According to GW (G0W0@PBEsol), tetragonal SnLiKN2 (P-4m2, tetragonal) ((100) plane strained biaxially by -1%) has a calculated bandgap of 1.34 eV. According to HSE06@PBE, monoclinic AlGaN2 (Cm, monoclinic) ((001) plane strained biaxially by +2.4%, remaining dimensions unchanged) has a calculated bandgap of 3.62 eV.